Computed values

Within r²SCAN, amorphous Hf92Si8 oxide (remark: a learned potential made the glass) is found to have a static dielectric constant of 18.1.

Within r²SCAN with HSE06's shift, amorphous Ge63Ta37 oxide (remark: a learned potential made the glass) is found to have a computed Tauc gap of 5.04 eV and a refractive index at 633 nm of 1.827.

Se-Te-As-Ge glass (29 at.% Te, 17 at.% As and 5 at.% Ge, balance Se) was studied in r²SCAN+rVV10 (remark: a learned potential made the glass), where its density equals 4.862 g/cm³, its Young's modulus equals 17.1 GPa, its mean coordination equals 2.30, its mean bond length equals 2.514 Å and its formation energy equals 0.00305 eV/atom.

Within r²SCAN+rVV10, silicon zirconium boron oxide glass (Zr/(Si+Zr+B) = 0.23, B/(Si+Zr+B) = 0.19) (remark: a learned potential made the glass) is found to have a density of 2.843 g/cm³, a Young's modulus of 60.0 GPa, a mean coordination of the cations of 4.18, a mean bond length of 1.717 Å and a formation energy of -3.03 eV/atom.

lanthanum silicon zirconium oxide glass (Si/(La+Si+Zr) = 0.19, Zr/(La+Si+Zr) = 0.15) was studied in r²SCAN (remark: a learned potential made the glass), where its static dielectric constant equals 20.2.

Within r²SCAN, aluminum hafnium titanium oxide glass (Hf/(Al+Hf+Ti) = 0.33, Ti/(Al+Hf+Ti) = 0.06) (remark: a learned potential made the glass) is found to have a static dielectric constant of 12.8.

HfSiON glass (31.8 at.% Hf, 4.8 at.% Si, 43.7 at.% O and 19.7 at.% N) was studied in r²SCAN with HSE06's shift (remark: a learned potential made the glass), where its computed Tauc gap equals 3.76 eV and its refractive index at 633 nm equals 2.278.

Within r²SCAN, hafnium titanium aluminum oxide glass (Ti/(Hf+Ti+Al) = 0.17, Al/(Hf+Ti+Al) = 0.13) (remark: a learned potential made the glass) is found to have a static dielectric constant of 19.7.

indium tungsten zirconium oxide glass (In0.85W0.1Zr0.05O1.675) was studied in r²SCAN with HSE06's shift (remark: a learned potential made the glass), where its computed Tauc gap equals 2.91 eV and its refractive index at 633 nm equals 2.131.

Within r²SCAN with HSE06's shift, hafnium yttrium titanium oxide glass (Y/(Hf+Y+Ti) = 0.35, Ti/(Hf+Y+Ti) = 0.21) (remark: a learned potential made the glass) is found to have a computed Tauc gap of 4.51 eV and a refractive index at 633 nm of 2.102.

amorphous Ge31Ga13Te44.8Se11.2 was studied in r²SCAN+D3 (remark: a learned potential made the glass), where its computed gap without tail states equals 1.16 eV.

amorphous As27Si11Te39.1Se22.9 was studied in HSE06 (remark: a learned potential made the glass), where its computed gap without tail states equals 1.74 eV.

Within r²SCAN, silicon boron oxide glass (Si0.87B0.13O1.935) (remark: a learned potential made the glass) is found to have a static dielectric constant of 3.68.

amorphous Fe64P21W15 was studied in r²SCAN (remark: a learned potential made the glass), where its density equals 9.341 g/cm³, its mean coordination equals 12.0, its mean bond length equals 2.596 Å and its formation energy equals -0.0155 eV/atom.

Within HSE06, Se-As glass (19 at.% As, balance Se) (remark: a learned potential made the glass) is found to have a computed gap without tail states of 2.14 eV.

Within r²SCAN with HSE06's shift, amorphous Al41B32Si20Zn7 oxide (remark: a learned potential made the glass) is found to have a computed Tauc gap of 5.99 eV and a refractive index at 633 nm of 1.569.